Computed values

Formula; Symmetry; System; Functional; Remark; Result
(CH3)3CNH2(ads) on PhEt/Ru(0001) (PhEt coverage 1.3 nm⁻²); -; 1.59 nm² cell, PhEt: ethylbenzene; r2SCAN+rVV10//rev-vdW-DF2; "the same calculation in rev-vdW-DF2 missed its lab check on clean surfaces; the clean surface's cell may differ in width"; adsorption energy penalty vs. the clean surface (positive = weaker binding) 0.28 eV
monoclinic ZrO2; P2_1/c, monoclinic; Ag replacing Zr, net spin 0 μB at charge +1 and 1 μB at charge 0; DD-r2SCAN; "the same atoms are lower as another defect; the spin is unsure; one charge is never the lowest (negative U); the host also self-traps holes; such values missed their lab check"; vertical photoionisation energy for hole release from charge state +1 3.30 eV